| Crystal | Symmetry | Case | Functional | Minimum optical phonon frequency ω<sub>min</sub> at the Γ point (imaginary modes negative) [cm⁻¹] |
|---|---|---|---|---|
| Nb-W-V compound NbW<sub>4</sub>V<sub>5</sub> | #123 | - | PET-OMat-S (machine-learned potential) | 33.94 |
| TaRu<sub>5</sub>Si<sub>4</sub> (tantalum ruthenium silicide) | #123 | - | MACE-MPA-0 (machine-learned potential) | 53.76 |
| Zr<sub>2</sub>FeN (zirconium iron nitride) | #194 | - | PET-OMat-S (machine-learned potential) | 47.23 |
| U-Ni-Al compound UNi<sub>4</sub>Al | #216 | (001) biaxial strain, ε = +3% | HSE | -74.21 |